AgCu4 in P4/mmm, (110) surface, 7.6 Å film by MACE-MPA-0 (machine-learned potential) → surface energy 1.14 J/m^2
tetragonal ZrNi2Al5 in I4/mmm, (100) surface plane, slab thickness = 8.0 Å by r2SCAN+SOC (remark: doubtful: it includes the strain energy of another functional's geometry) → surface energy 1.91 J/m^2
orthorhombic HgZnSe2 in Pna21, (100) surface plane, slab thickness = 3.6 Å by r2SCAN → surface energy 0.23 J/m^2
Ir3Cu4Al3 in P2/m, (100) surface, 11.3 Å film by PBEsol → surface energy 2.03 J/m^2
triclinic Mg4In5Ga in P-1, (001) surface plane, slab thickness = 13.5 Å by LDA (remark: doubtful: it includes the strain energy of another functional's geometry) → surface energy 0.72 J/m^2
monoclinic PtCuAl4 in C2/m, (001) surface plane, slab thickness = 14.1 Å by HSE06 (remark: doubtful: it includes the strain energy of another functional's geometry) → surface energy 1.86 J/m^2
ZrCuGa in Pnma, (100) surface, 9.7 Å film by PET-OMat-S (machine-learned potential) → surface energy 1.87 J/m^2
orthorhombic CsCu5Se3 in Pmma, (100) surface plane, slab thickness = 19.8 Å by SevenNet-l3i5 (machine-learned potential) → surface energy 0.27 J/m^2
monoclinic CsCaMnCl6 in C2, (100) surface plane, slab thickness = 3.5 Å by LDA (remark: doubtful: it includes the strain energy of another functional's geometry) → surface energy 0.25 J/m^2
Hf4Ru5Sn in P4/mmm, (110) surface, 9.1 Å film by r2SCAN → surface energy 2.20 J/m^2
orthorhombic In2SnO5 in Cmcm, (001) surface plane, slab thickness = 10.5 Å by r2SCAN → surface energy 1.20 J/m^2
MoAs2 in Cmc21, (010) surface, 11.7 Å film by PET-OMat-S (machine-learned potential) → surface energy 0.87 J/m^2